First-principles data

At the PBEsol level, the junction of (110)-oriented bcc Mo with (111)-oriented fcc Ir (lower crystal first, 11:12 ratio of surface cells, max. strain 1.8%, 13° between close-packed directions of adjacent crystals) (remark: the same calculation in r2SCAN missed its lab check; an idealized interface) shows a work of adhesion (between the lower Mo and the upper Ir) of 5.40 J/m².
At the r2SCAN+rVV10 level, the reaction Hf* + 4 F* + pyridine(g) → Hf vacancy + HfF4(py)(g) (py = pyridine) at a top Hf atom (originally bonded to 5 F and 1 O) on a-HfO<sub>2</sub> with 6.7 F/nm² (surface area of 1.19 nm² per cell) (remark: not checked against measurements; one patch of a glass that a learned potential made; the surface is metastable, as it has a lower form) shows an overall reaction energy per atom removed of 3.11 eV.
According to optB88-vdW//rev-vdW-DF2, the surface reaction Ir(CH<sub>2</sub>CHCHCH<sub>2</sub>)_ads → Ir(CH<sub>2</sub>CHCCH<sub>2</sub>)_ads + H_ads on single-crystal Ir(211) (remark: the same calculation in rev-vdW-DF2 missed its lab check) has an activation barrier from the adsorbed reactant of 0.86 eV.
At the PBEsol ΔSCF on r2SCAN+rVV10 geometries level, a Cl atom (bonded to Ti of the surface) of reacted SiH2Cl2 (split into ClH2Si (on Ti) and Cl (on Ti)) on bare TiN(100) surface (surface coverage 0.86 nm⁻²) (remark: not checked against measurements; other products may be lower) shows a core-level Cl 2p3/2 binding-energy shift (relative to Cl bonded to Si in gaseous SiH2Cl2, after adding the adsorbate-free surface's work function) of -5.58 eV.
According to harmonic transition-state theory on r2SCAN+rVV10//rev-vdW-DF2, the reaction of Ru(acac)2* with H* to form Ru(acac)* and Hacac* on the Ru(0001) surface (Hacac: acetylacetone (enol), acac: acetylacetonate) (remark: the same calculation in rev-vdW-DF2 missed its lab check on barriers; the saddle is only one stage's, and another may be higher; DFT didn't follow the whole path) has a log10 of the forward rate constant in s⁻¹ (200 °C, per site at unit coverages) of -9.3, a log10 of the forward rate constant in s⁻¹ (300 °C, per site at unit coverages) of -5.0, a log10 of the forward rate constant in s⁻¹ (400 °C, per site at unit coverages) of -1.9 and a log10 of the backward rate constant in s⁻¹ (300 °C, per site at unit coverages) of 2.3.
According to PBE0-D3(BJ)//ωB97X-D3(BJ), the gas-phase EI fragmentation pathway Sn(GeH<sub>3</sub>)Cl<sub>3</sub> + e⁻ → [SnCl<sub>3</sub>]⁺ + GeH<sub>3</sub> + 2e⁻ (remark: not checked against measurements) has a thermochemical threshold energy at 0 K of 11.30 eV.
At the ωB97M-V//ωB97X-D3(BJ) level, the gas-phase oxidative addition Co(CO)2(NO) + CH3OH → CoH(CH3O)(CO)2(NO) (remark: spin-contaminated) shows a Eckart tunneling factor at the highest transition state (100 °C) of 1.6, a Eckart tunneling factor at the highest transition state (200 °C) of 1.4, a Eckart tunneling factor at the highest transition state (300 °C) of 1.2 and a Eckart tunneling factor at the highest transition state (400 °C) of 1.2.
At the r2SCAN with spin–orbit coupling level, Rh2Si (Pnma) (r2SCAN structure, axes b < a < c) shows a product ρλ of resistivity and mean free path (constant mean free path, along a) of 16.4 ×10⁻¹⁶ Ω m², a product ρλ of resistivity and mean free path (constant mean free path, along b) of 16.4 ×10⁻¹⁶ Ω m², a product ρλ of resistivity and mean free path (constant mean free path, along c) of 12.6 ×10⁻¹⁶ Ω m² and a product ρλ of resistivity and mean free path (constant mean free path, from the conductivity's mean over directions) of 14.9 ×10⁻¹⁶ Ω m².
According to PBEsol, zirconium at the coincidence-lattice interface of copper (111) with the oxygen-terminated (0001) face of α-quartz SiO<sub>2</sub> (solute coverage 1 atom per 0.66 nm², 4:1 coincidence cell, 0° rotation, SiO<sub>2</sub> strained 2.8% and 2.8%) (remark: not checked against measurements; an idealized interface, with no sites tried inside the SiO2) has a segregation energy from a substitutional site in bulk Cu (negative if bound) (most stable site) of -4.17 eV.
According to r2SCAN-D4//ωB97X-D3(BJ), the CF + Br channel of gas-phase CFBr dissociation (remark: not checked against measurements) has a bond dissociation energy at 0 K of 2.84 eV.
At the r2SCAN+rVV10 level, SiMe3(NEt2) adsorbed on 4H-SiC(0001), with one OH on each top Si atom (molecularly adsorbed at 1.02 per nm²) (remark: an idealized termination) shows a net Bader charge on the adsorbate of 0.02 e and a vacuum level shift on adsorption of -0.08 eV.
At the r2SCAN+rVV10 level, originally adsorbate-free Si(100) with buckled dimer rows in p(2×2) order, with 1.7 HCl nm⁻² added by adsorption (surface area of 1.18 nm² per cell) shows a mean Bader charge before the modification (surface Si bonded to 1 Cl of the added atoms) of -0.02 e, a mean Bader charge after the modification (surface Si bonded to 1 Cl of the added atoms) of 0.67 e, a mean length of the intact back bonds to Si before the modification (surface Si bonded to 1 Cl of the added atoms) of 2.352 Å and a mean length of the intact back bonds to Si after the modification (surface Si bonded to 1 Cl of the added atoms) of 2.375 Å.
According to r2SCAN with semicore states, an O atom (bonded to 1 In, 1 Ga and 1 Zn at 1.84 to 2.03 Å) in amorphous oxide with a metal composition of In:Ga:Zn = 2:1:1 (defect-free, melt-quenched sample 3) (remark: such values missed their lab check; a learned potential made the glass) has a quadrupole coupling C_Q of ¹⁷O of 3.74 MHz.
According to LAK on r2SCAN geometries, a Ga atom (neighbours O at 1.82, 1.83 and 1.92 Å; nearest metal Ga at 3.11 Å; 1.88 Å from the defect) with the most spin in its sphere at an O vacancy (charge +1; the missing O was bonded to 2 Ga and 1 Zn; nearest metals Ga at 1.9 Å, Ga at 1.9 Å, Ga at 3.5 Å, Ga at 3.6 Å and Zn at 3.6 Å) in Ga-Zn-O in the amorphous phase (Ga:Zn at. ratio 1:1) (remark: not checked against measurements; a learned potential made the glass; the structure isn't a minimum in HSE06; the isotropic part lacks core polarization; this form is never the stable one in HSE06) has an isotropic ⁶⁹Ga hyperfine coupling of 1533 MHz, a principal ⁶⁹Ga hyperfine value (smallest in size) of 1468 MHz, a principal ⁶⁹Ga hyperfine value (middle in size) of 1469 MHz and a principal ⁶⁹Ga hyperfine value (largest in size) of 1662 MHz.
At the PBEsol ΔSCF on r2SCAN+rVV10 geometries level, an Al atom (in C2H6Al; bonded to H and 2 C, and to 2 Ni of the surface) of reacted AlMe3 (split into C2H6Al (on Ni and Si) and CH3 (on Si)) on bare NiSi(010), in the setting Pnma, whose b is the shortest axis (coverage 0.89 per nm²) (remark: not checked against measurements; the thin slab distorts; the surface is metastable, as it has a lower form; other products may be lower) shows a core-level Al 2p3/2 binding-energy shift (relative to Al bonded to 3 C in gaseous AlMe3, after adding the adsorbate-free surface's work function) of -2.22 eV.
According to r2SCAN, a sodium interstitial (Na<sub>i</sub>) in BN (F-43m) has a Bader charge of the Na atom (defect charge +1) of 0.75 e and a Bader charge of the Na atom (defect charge 0) of 0.76 e.
According to LDA, monoclinic (P21/c) Hf0.5Zr0.5O2 with La on 12.5% of the cation sites, Ge on 6.25% of the cation sites and compensating vacancies on 3.12% of the O sites (stress-free, one quasi-random Hf13Zr13La4Ge2O62 cell) (remark: not checked against measurements) has a mean optical permittivity of 5.09.
At the scalar-relativistic r2SCAN level, a neutral Rb atom interacting with a neutral La atom in vacuum (lowest state identified, spin-unrestricted SCF) shows a net number of unpaired spins (2.2 Å apart) of 2, a net number of unpaired spins (2.4 Å apart) of 2, a net number of unpaired spins (2.6 Å apart) of 2 and a net number of unpaired spins (2.8 Å apart) of 2.
At the PBEsol on r2SCAN geometries level, the (111) coherent twin boundary in Pt (Fm-3m) (in-plane biaxial strain of −2% (negative = compressive)) (remark: not checked against measurements) shows a fault energy of 114 mJ/m².
At the r2SCAN level, C migration by the interstitial mechanism in Nb (Im-3m) (remark: this method missed its lab check on diffusivities) shows a migration barrier for diffusion in three dimensions (without zero-point energy) of 1.38 eV and a migration barrier for diffusion in three dimensions (with zero-point energy) of 1.34 eV.
According to scalar-relativistic ωB97M-V, a neutral Rh atom interacting with a neutral W atom in vacuum (ΔE = E<sub>pair</sub> − ΣE_atom, lowest electronic state identified) (remark: not checked against measurements) has an interaction energy (0.9 Å apart) of 381.3 eV and an interaction energy (1 Å apart) of 226.7 eV.
According to r2SCAN, a fluorine-for-oxygen substitution (FO) in InGaZnO<sub>4</sub> (P2/m) (Ga and Zn ordered in rows, charge +1, Cs symmetry, atom: the defect's F, with 1 Zn and 3 In as neighbours) has a single-atom (Einstein) wavenumber (stiffest axis, with all other atoms held) of 345 cm-1, a single-atom (Einstein) wavenumber (middle axis, with all other atoms held) of 268 cm-1 and a single-atom (Einstein) wavenumber (softest axis, with all other atoms held) of 247 cm-1.
At the rev-vdW-DF2 level, the surface reaction MoO(OH)_ads → MoO<sub>2</sub>_ads + H_ads on single-crystal Mo(321) (remark: this method missed its lab check) shows an activation barrier from the adsorbed reactant of 0.39 eV.
At the DD-r2SCAN + one-dimensional multiphonon theory with HSE06 coupling level, a nickel-for-gallium substitution (NiGa) in monoclinic Ga<sub>2</sub>O<sub>3</sub> (Ga site surrounded by 6 O atoms averaging 2.00 Å away, m<sub>tot</sub>(q = +1) = 0 μB, m<sub>tot</sub>(q = 0) = 1 μB) (remark: a lower electronic state was found; the host also self-traps holes; such values missed their lab check badly, and real capture can be far faster) shows a direct multiphonon capture cross-section at 300 K (hole capture at charge 0) of 1.1e-15 cm².